According to PET-OMat-S (machine-learned potential), TiVO4 (I-4m2) has a stiffness matrix element C11 of 109.3 GPa, a stiffness matrix element C12 of 329.0 GPa, a stiffness matrix element C13 of 128.9 GPa, a stiffness matrix element C33 of 189.2 GPa and a stiffness matrix element C44 of 45.08 GPa.
According to r2SCAN meta-GGA, Al replacing Mg in C15b Laves phase MgCu4Sn (on 1 of 4 sublattice sites) has an a of 6.973 angstrom, an average distance from the dopant site to its 16 nearest neighbors of 2.910 angstrom and a per-atom volume change ΔV/V_0 of -0.716 %.
According to r2SCAN meta-GGA, a neutral Te-on-Ge antisite in alpha-GeTe (R3m) (32-atom cell, Te-rich) has an E_f of 0.69 eV.
According to PBE+D3(BJ), the (11-20) surface of Cs2O (R-3m) (12.8 Å film) has a calculated energy band gap of 0.56 eV. As measured, Cs2O (R-3m) has a band gap of 2.0 eV (n-type).
At the DFT (PBE) level, Na2TaNbO6 (R3) shows an electron effective mass m* of 0.73 mₑ.
According to HSE06@PBE, the ordered CdSe0.5Te0.5(11-20) surface (P3m1) (8.9 Å thick) has an ionization potential of 6.02 eV.
According to DFT (PBEsol), the (10-10) surface of LiTlGe (P63mc) (11.7 Å film) has a density of electronic states g(E) within roughly 0.2 eV on either side of the Fermi level of 0.234 states/eV per atom.
At the SevenNet-0+D3(BJ) (machine-learned potential) level, a neutral P self-interstitial in ordered In0.5Al0.5P (P-4m2) (32-site supercell, all Δμ = 0 relative to the elemental phases) shows an E_f of 2.10 eV.
At the DFT (PBE) level, the (110) surface of chalcopyrite CuGaSe2 (I-42d) (8.1 Å film) shows a surface formation energy of 0.32 J/m2.
At the DFT (PBEsol) level, the Cu2PdSn(010) surface (P2_1/m) (4.4 Å thick) shows an E_vac − E_F of 4.62 eV.
According to DFT (PBEsol), InScAl2O6 (P2_1/c) (remark: doubtful: it includes the strain energy of another functional's geometry) has an enthalpy of formation of -2.69 eV/atom.
At the DFT-LDA level, the GaNb4Se8(001) surface (F-43m) (10.4 Å thick) (remark: doubtful: it includes the strain energy of another functional's geometry) shows a surface formation energy of 0.56 J/m2.